W3MoS5Te3 (Pm, #6), neutral S self-interstitial (S_i), 24-atom cell, from the pure elements by PET-OMat-S (machine-learned potential) (remark: doubtful: it includes the strain energy of another functional's geometry) → ΔEf 1.64 eV
Zn3S2Te (R3m, #160), neutral O interstitial (O_i), 24-atom cell, from the pure elements by PBEsol+D3(BJ) (remark: doubtful: it includes the strain energy of another functional's geometry) → ΔEf -0.55 eV
TlPdF3 (thallium palladium fluoride) (Pm-3m, #221), neutral F vacancy (VF), 40-atom cell, from the pure elements by PBEsol → ΔEf 2.91 eV
CdZn5S3Se3 (R3, #146), neutral S vacancy (VS) (site 1 of 3), 24-atom cell, from the pure elements by AM05 (remark: doubtful: it includes the strain energy of another functional's geometry) → ΔEf 3.51 eV
La2VRh3As4 (lanthanum vanadium rhodium arsenide) (P-4m2, #115), neutral H interstitial (H_i), 30-atom cell, from the pure elements by PBEsol → ΔEf -0.03 eV
Ta3Mo5 (Im-3m), neutral Ta vacancy, 32-atom cell, Ta-rich by PBEsol → ΔEf 4.92 eV
Ga6NP5 (P3m1, #156), neutral Ga vacancy (VGa) (site 2 of 6), 48-atom cell, from the pure elements by r2SCAN (remark: doubtful) → ΔEf 4.35 eV
CdHg2SeTe2 (Cm, #8), neutral Cd self-interstitial (Cd_i), 36-atom cell, from the pure elements by HSE06 (remark: doubtful: it includes the strain energy of another functional's geometry) → ΔEf 1.85 eV
Fe11Ge5 (iron germanide) (Pm-3m, #221), neutral Fe-on-Ge antisite defect (FeGe) (site 2 of 3), 32-atom cell, Ge-rich by r²SCAN+rVV10 (remark: doubtful: it includes the strain energy of another functional's geometry) → ΔEf 0.14 eV
MgMn2P2O8F2 (P1, #1), neutral Mn vacancy (VMn) (site 2 of 2), 30-atom cell, from the pure elements by r2SCAN (remark: doubtful: the cell isn't fully relaxed) → ΔEf 7.52 eV
Na2Te3Mo3O16 (C2, #5), neutral Na self-interstitial (Na_i), 24-atom cell, from the pure elements by SCAN (remark: doubtful: it includes the strain energy of another functional's geometry) → ΔEf -0.97 eV
NaBaHgSb (F-43m), neutral Hg vacancy, 32-atom cell, from the pure elements by PBEsol → ΔEf 0.34 eV